First-principles data

Cu₂SrO₂ (I4₁/amd, No. 141), nitrogen replacing oxygen, dopant: N, 25% by DFT (PBEsol) (remark: doubtful: the moment doesn't fit the electron count, so bands are partly filled on this k-mesh) => total magnetic moment per cell 0.794 μB, maximum site-projected spin moment 0.176 μB
SnNb₅ (Cmmm, No. 65), (1 0 0) surface, 6.9 Å thick layer by DFT (r2SCAN) => surface energy σ 2.14 J/m2